We ran HSE06 on r²SCAN geometries on an In atom (neighbours O at 2.01, 2.15, 2.35, 2.36 and 2.50 Å; H at 1.76 Å; nearest metal Zn at 3.07 Å; 1.76 Å from the defect) at an O vacancy holding one H (charge -1; as H on metal; the missing O was bonded to 3 In and 1 Zn; nearest metals In at 1.9 Å, In at 2.1 Å, In at 2.6 Å, Zn at 2.7 Å and In at 2.9 Å) in a-In-Zn-O (cation ratio In:Zn = 2:1) (remark: such values missed their lab check, which had only other elements; a learned potential made the glass; it may ionize in a larger cell; metals trap two of the electrons, and in HSE06 such forms are almost never as stable as charge +1) and found that its C_Q (e²qQ/h) of ¹¹⁵In is -451 MHz and its quadrupolar asymmetry parameter η_Q is 0.55. When Hf(CH₃O)* dissociation to Hf* + CH₃O* on the Si-terminated (210) surface of HfSi, axes ordered b < c < a is calculated with harmonic transition-state theory on r²SCAN+rVV10//rev-vdW-DF2 (remark: the same calculation in rev-vdW-DF2 missed its lab check on barriers; the saddle has no imaginary mode on a rigid slab), the log10 of the rate constant of the forward reaction in s⁻¹ at 200 °C is -3.8, the log10 of the rate constant of the forward reaction in s⁻¹ at 300 °C is -0.8, the log10 of the rate constant of the forward reaction in s⁻¹ at 400 °C is 1.2 and the log10 of the reverse rate coefficient in s⁻¹ per surface site at 300 °C, for unit coverages of the reacting species is 8.5. When the etch step (*O)3SiF + CF4(g) → (*O)2SiF2 + *OCF3 (CF4 breaking the Si-O back bond) on a-SiO₂ with F at an areal density of 4.1 × 10¹⁴ cm⁻² (at the Si that starts bonded to F at 1.56, O at 1.61, O at 1.62 and O at 1.64 Å, whose 1.64 Å bond breaks, 1.45 nm² cell) is calculated with HSE06-D3(BJ)//r²SCAN+rVV10 with a CCSD(T) cluster correction (remark: not checked against measurements; one patch of a glass that a learned potential made; one site of one small amorphous model; the surface is metastable, as it has a lower form), the E_ads of the reactant (negative if bound) is -0.24 eV and the energy change on forming the product from the separated reactants is -1.32 eV. When the reaction OH* + aniline → NHPh* + H2O (surface group's replacement) on hydroxylated bixbyite Y2O3(111), with 3.1 bridging OH per nm² (1.94 nm² cell) is calculated with ωB97M-V//r²SCAN+rVV10 (remark: not checked against measurements; a higher saddle may lie on the way; the path ends above the lowest product, and the step's own rise may be far lower; the product isn't quite the equation's), the maximum uphill energy along the full pathway through desorption, from any state to any later one is 2.19 eV. We ran r²SCAN with a full core hole on an O atom (neighbours Ga at 1.85 Å (which has 4 O), Ga at 1.89 Å (5 O), Ga at 2.06 Å (6 O)) in a-Ga-Zn-O (cation ratio Ga:Zn = 5:1) (defect-free, quenched sample 6, 1 eV broadening, energy scale calibrated to ZnO's measured peak) (remark: not checked against measurements; a learned potential made the glass) and found that its cross section at the 1st of 4 maxima in the O K-edge NEXAFS spectrum is 1.16 Mb, its O K-edge XAS peak cross-section (peak 2 of 4) is 0.91 Mb, its maximum cross-section of the 3rd of 4 peaks in the O K-edge absorption spectrum is 0.57 Mb and its O K-edge absorption cross section at the 4th of 4 peaks is 0.55 Mb. We ran LAK on r²SCAN geometries on an O atom (bonded to 1 Ga and 2 Zn; 3.03 Å from the defect) at an O vacancy (charge +2; the missing O was bonded to 1 Ga and 2 Zn; nearest metals Zn at 1.8 Å, Zn at 1.8 Å, Ga at 2.9 Å, Zn at 3.1 Å and Zn at 3.5 Å) in amorphous Ga-Zn oxide (Ga:Zn = 1:5) (remark: such values missed their lab check; a learned potential made the glass) and found that its nuclear quadrupole coupling constant C_Q of ¹⁷O is 3.98 MHz. We ran HSE06 on r²SCAN+rVV10 geometries on scandium-doped tetragonal HfO₂ (space group P42/nmc) with Sc on 6.25% of its cation sites and compensating vacancies on 1.56% of its O sites (clamped to the polar phase's (111) plane at +1% biaxial strain, in its own lowest orientation, one quasi-random Hf30Sc2O63 cell) (remark: not checked against measurements; the tetragonal cell is distorted, and is tetragonal only on average) and found that its E_HOMO − E_HOMO(polar Pca2_1 film), anion-aligned is -0.14 eV and its conduction band minimum relative to that of the polar Pca21 film (aligned at the anions) is 0.82 eV. We ran r2SCAN meta-GGA on an O atom (bonded to 1 Ga and 2 Zn; 2.74 Å from the defect) at interstitial H (charge +1; as a hydroxyl; nearest metals Zn at 2.3 Å, Ga at 2.5 Å, Ga at 2.6 Å, Zn at 2.7 Å and Ga at 3.1 Å) in a-InGaZnO (In:Ga:Zn = 1:3:6) (remark: such values missed their lab check; a learned potential made the glass) and found that its nuclear quadrupole coupling constant C_Q of ¹⁷O is 5.07 MHz and its quadrupolar asymmetry parameter η_Q is 0.75. We ran r²SCAN+rVV10 on scandium-doped tetragonal ZrO₂ (space group P42/nmc) with Sc on 12.5% of its cation sites and compensating vacancies on 3.12% of its O sites (clamped to the polar phase's (001) plane at +2% biaxial strain, in its own lowest orientation, one quasi-random Zr28Sc4O62 cell) (remark: the tetragonal cell is distorted, and is tetragonal only on average) and found that its volume/cation is 34.95 Å3 and its average in-plane stress (positive = tensile, negative = compressive) is 1.5 GPa. When the Alᵢ defect in GaN (gallium nitride) (charge +1, no free-carrier scattering, averaged over directions) is calculated with r²SCAN + T-matrix and Boltzmann transport (remark: this method missed its lab check on dopants that give free carriers; the defect's scattering is probably a little low), the threshold defect concentration (10% decrease in lattice thermal conductivity κ_lat, 300 K) is 2.8e+18 cm⁻³ and the threshold defect concentration (50% decrease in lattice thermal conductivity κ_lat, 300 K) is 4.4e+19 cm⁻³. We ran HSE06 hybrid DFT on O on P's site next to S on P's site in zinc-blende InP (F-43m) (charge +1, spin 1/2, about Cs symmetry, nucleus: In with 1 O at 2.30 Å and 3 P at 2.57 to 2.59 Å, 3.74 Å from the atom with the most spin, mean of 2 alike) (remark: this charge is never the stable one) and found that its Voronoi atomic spin population ρ is 0.075 electrons, its l = 0 projected spin population in the atom's PAW sphere is 0.023 electrons, its p-projected spin magnetization within the atom's PAW sphere is 0.042 electrons and its d-orbital spin population in the atom's PAW sphere is -0.001 electrons. When C at the Ir/TaN coincidence phase boundary, (111) plane of Ir against the N-terminated (0001) plane of WC-type TaN (one solute atom per 1.02 nm², matched at 16:13 surface cells, rotated by 13.9°, TaN strained by 2.7% and 2.7%) is calculated with GGA-PBEsol (remark: the same calculation in r2SCAN missed its lab check; an idealized interface, with no sites tried inside the TaN; the fracture surfaces are metastable), the ΔW_sep per solute atom (Rice-Wang), solute on the Ir fracture surface, negative for embrittlement is -1.16 eV. When the Clᵢ defect in ordered In₀.₅Al₀.₅P (P4̄m2) is calculated with r2SCAN meta-GGA, the net atomic charge of Cl from Bader analysis, defect charge state +1 is -0.73 e, the net atomic charge of Cl from Bader analysis, defect charge state 0 is -0.83 e and the net atomic charge of Cl from Bader analysis, defect charge state -1 is -0.92 e. When an O atom (bonded to 1 Al at 1.99 Å and 3 Ga at 2.02 to 2.06 Å; 2.6 Å from the defect's centre; 1.2 Å into the β-Ga2O3 from the interface) at an O vacancy (charge 0; 3.1 Å into the β-Ga2O3 from the interface) in a stack of amorphous Al2O3 on β-Ga2O3(-201) is calculated with HSE06 hybrid DFT (remark: one small model of the interface; the glass has partly ordered), the q_O (IAO, ground state) is -0.76 e. We ran ωB97M-V/SMD//B3LYP-D4 on the aqueous cleavage of the Ga-O bond of Ga(OH)2(H2O)-OSn(OH)3 (a cluster model of an oxide of In, Ga, Zn or Sn, such as IGZO or ITO) by water (3 further explicit waters, in pure water, hydrolysis) (remark: this method missed its lab check; the metal has fewer neighbors than in many solids, so may react far more easily than its film; the metal may hold too few waters; ωB97M-V's barriers on metals are below measured ones; forms with a further bridge, which can be much lower, were left out) and found that its gas-phase electronic contribution to the activation free energy at 25 °C is 45.3 kJ mol⁻¹, its solvation part of ΔG_act (continuum model, T = 25 °C) is -0.7 kJ mol⁻¹, its zero-point vibrational energy (ZPVE) contribution to the Gibbs energy of activation at 25 °C is -8.4 kJ mol⁻¹, its thermal enthalpy contribution to the Gibbs free energy of activation at 25 °C is 0.9 kJ mol⁻¹ and its activation entropy term −TΔS‡ at 25 °C is -3.7 kJ mol⁻¹. When a surface O atom (bonded to 3 Zr, and to Si of the adsorbate; 0.4 Å below the adsorbate-free surface's top heavy atom) beside intact adsorbed SiHCl3 on bare monoclinic ZrO2(-111) (coverage 0.75 per nm²) is calculated with PBEsol ΔSCF on r²SCAN+rVV10 geometries (remark: its lab check passed, but had no case like this; at best metastable, as a reacted form is lower), the BE(O 1s) relative to E_vac of the surface prior to adsorption (single-line experimental calibration) is 536.21 eV and the O 1s core-level shift with respect to the substrate line is 0.87 eV. We ran r²SCAN+rVV10 on a 2-atom Mn cluster on hydroxylated monoclinic HfO2(-111), with 2.3 terminal OH and 2.3 bridging OH per nm² (lowest form found, unreacted with the surface) (remark: this method missed its lab check; may include a change of the surface itself) and found that its cluster binding energy per atom vs. separated adatoms on the surface (positive = bound) is 0.51 eV, its E_detach (one atom to an isolated adatom) is 1.01 eV and its E_b = (E_slab + n E_atom − E_cluster/slab)/n is 1.87 eV. We ran TASK on V_O with added N near the a-Al₂O₃/a-InGaZnO₄ interface (0.4 Å into the amorphous Al2O3 from interface 2) (remark: one site in one model; the glass itself may hold the carrier; includes a wider rearrangement of the stack; an unsure charge correction; the same calculation in HSE06 missed its lab check) and found that its (+5/+4) charge transition level above the a-InGaZnO₄ VBM is 0.38 eV. We ran HSE06 on r²SCAN geometries on an H atom (of a hydroxyl; nearest O at 0.969 and 2.46 Å; its O has Ga at 2.02 Å (which has 5 O), Ga at 2.04 Å (6 O), Ga at 2.23 Å (5 O)) at interstitial H (charge -1; as a hydroxyl; nearest metals Ga at 2.4 Å, Ga at 2.5 Å, In at 2.6 Å, Ga at 2.7 Å and In at 2.9 Å) in a-InGaZnO (In:Ga:Zn = 2:3:1) (remark: such values missed their lab check, which had only other elements; a learned potential made the glass; it may ionize in a larger cell; metals trap two of the electrons, and in HSE06 such forms are almost never as stable as charge +1) and found that its ²H quadrupole coupling C_Q (eQV_zz/h) is 0.288 MHz and its quadrupolar asymmetry parameter η_Q is 0.08. We ran PW6B95-D3(BJ)//ωB97X-D3(BJ) on the ligand redistribution SiF₄(g) + SiCl(CH₃)₃(g) → SiClF₃(g) + SiF(CH₃)₃(g) (remark: not checked against measurements) and found that its H(products) − H(reactants) at 298 K is 14.7 kJ mol⁻¹. We ran HSE06 on r²SCAN geometries on an In atom (bonded to 5 O; 3.16 Å from the defect) at interstitial H (charge -1; as a hydroxyl; nearest metals Ga at 2.5 Å, Ga at 2.6 Å, In at 2.7 Å, In at 3.2 Å and Ga at 3.2 Å) in a-In-Ga-O (cation ratio In:Ga = 1:2) (remark: such values missed their lab check, which had only other elements; a learned potential made the glass; metals trap two of the electrons, and in HSE06 such forms are almost never as stable as charge +1) and found that its C_Q (e²qQ/h) of ¹¹⁵In is 253 MHz. When oxygen interstitial close to the amorphous HfO₂/amorphous InGa₃Zn₂O₈ interface (1.0 Å into the amorphous InGa3Zn2O8 from interface 2, bonded to 1 Hf + 1 In + 2 O at charge +2, bonded to 2 Hf + 1 In at charge -2) is calculated with HSE06 hybrid DFT (remark: one site in one model; the glass itself may hold the carrier; the defect moves or rebonds away from this site; not converged with the cell's size; this method missed its lab check), the (0/-2) charge transition level above the a-InGa₃Zn₂O₈ VBM is 2.16 eV, the depth of the (0/-2) defect level below the conduction band edge of amorphous InGa₃Zn₂O₈ is 0.70 eV, the (0/-2) charge transition level above the a-HfO₂ VBM is 2.07 eV and the depth of the (0/-2) defect level below the conduction band edge of amorphous HfO₂ is 3.48 eV. We ran HISS on threefold-coordinated Ge atom bonded to two Ge and one O, close to the Al₂O₃/Ge(001) interface (0.3 Å into the Ge from interface 2, the lower (001) face of Ge against Al2O3, total charge 0, reaction: Ge-H + H′2 → Ge-H′ + HH′) (remark: one path at one site in one model; more than one step, with one saddle converged; not checked against measurements) and found that its E_a,fwd is 2.06 eV and its reverse barrier is 2.06 eV. We ran HSE06 hybrid DFT on the I(Te) defect in BiSbTe₃ (P2/m) (an ordered alloy, on the 2n site with 1 Sb + 2 Bi neighbours at a mean 3.04 Å, with the pure elements as reservoirs) (remark: an unsure finite-size correction; not checked against measurements) and found that its defect formation enthalpy with the Fermi energy at midgap is -0.05 eV, its most stable charge state with the Fermi level at midgap is 1 e and its E_f(q = +1, E_F = E_VBM) is -0.37 eV. When vanadium replacing In in InAs (indium arsenide) (neutral, 2 unpaired electrons, 1e20 defects/cm³, 300 K, relaxation-time approximation) is calculated with HSE06 (partly with r²SCAN force constants) + T-matrix and Boltzmann transport (remark: the same calculation in r2SCAN missed its lab check; leaves out scattering by the defect's spin or reorientation), the vibrational frequency below which modes carry 50% of the phonon heat flux is 1.0 THz and the phonon mean free path at 50% cumulative thermal conductivity is 430 nm. When the reactant complex of the gas-phase ligand exchange ZrHF3 + AlH3 → ZrH2F2 + AlH2F (singlet) is calculated with ωB97X-D3(BJ), the H–Al Mayer BO (additional inter-reactant bond) is 0.65 and the Hirshfeld group charge Q of the atoms originating from the first reactant is -0.09 e. We ran HSE06 hybrid DFT on the Nb(Si) defect in β-silicon nitride (charge 0, spin 1/2, about Cs symmetry, nucleus: Nb with 5 N at 1.94 to 2.76 Å, part of the defect and with the most spin) (remark: transition-metal guests' couplings missed their lab check; much of the isotropic part may be the PAW potential's error; the PAW potential put a test molecule's isotropic part far off; the orbital term is left out, and may be large) and found that its smallest-magnitude ⁹³Nb A-tensor eigenvalue is -9.06 MHz, its intermediate-magnitude principal value of the ⁹³Nb hyperfine tensor is -216 MHz, its ⁹³Nb principal hyperfine coupling constant of largest magnitude is -307 MHz and its core-polarisation (CP) term in the isotropic HFCC of niobium-93 is -40.9 MHz. We ran r²SCAN+rVV10//rev-vdW-DF2 on the reaction Ni(CH2CHCH2)2(g) + 4 chd(g) → Ni(s) + 4 C6H6(g) + 3 C2H4(g) + 3 H2(g) (chd: 1,3-cyclohexadiene) (remark: this method missed its lab check, putting depositions too far uphill) and found that its ΔE_elec of reaction is -0.74 eV, its reaction free energy ΔG(T = 200 °C, p_i = 1 bar for each gas) is -4.48 eV, its reaction free energy ΔG(T = 300 °C, p_i = 1 bar for each gas) is -5.11 eV and its reaction free energy ΔG(T = 400 °C, p_i = 1 bar for each gas) is -5.75 eV. We ran PW6B95-D3(BJ)//ωB97X-D3(BJ) on an intermediate of the gas-phase ligand exchange AlH(CH3)2 + Al(N(CH3)2)3 → AlH(N(CH3)2)(CH3) + Al(N(CH3)2)2(CH3) (singlet, with both the old and the new bonds) (remark: not checked against measurements) and found that its ΔH(298 K) relative to separated reactants is -149.6 kJ mol⁻¹. We ran r2SCAN meta-GGA on the Crᵢ defect in NbC (niobium carbide) (Fm3̄m) (remark: not checked against measurements) and found that its heat of solution of Cr from bulk chromium is 5.97 eV. We ran LAK ΔSCF on r²SCAN geometries on a Ga atom (neighbours O at 1.83, 1.85 and 1.87 Å; H at 1.52 Å; nearest metal Ga at 2.83 Å; 1.52 Å from the defect) at an O vacancy holding two H (charge 0; as two H on metals; the missing O was bonded to 3 Ga; nearest metals Ga at 1.9 Å, Ga at 1.9 Å, Ga at 2.1 Å, Ga at 3.1 Å and Ga at 3.6 Å) in amorphous In-Ga oxide (In:Ga = 1:5) (remark: not checked against measurements; a learned potential made the glass) and found that its XPS chemical shift ΔE_b of the Ga 2p level relative to its mean in the defect-free film is -0.50 eV. We ran r²SCAN+rVV10 on one H2O molecule in borosilicate glass (BSG) with 4 B atoms per 15 Si atoms (Si₃₀B₈O₇₂ cell) (at one cell's bottleneck, in a ring of 8 Si, 2 B and 10 O atoms, centred 2.21 Å from the nearest atom of the undisturbed glass, closest contact H to O 1.86 Å) (remark: the glass is a bond-switching model; a lower path may be missing) and found that its distance covered in the barrier-crossing hop is 3.7 angstrom, its largest net atomic displacement in the glass network on barrier crossing is 1.1 angstrom, its barrier height of that single hop above the higher of its two minima, at coarser numerical settings is 0.28 eV and its ΔE‡ for that one hop from the deeper to the shallower site (coarser settings) is 0.81 eV.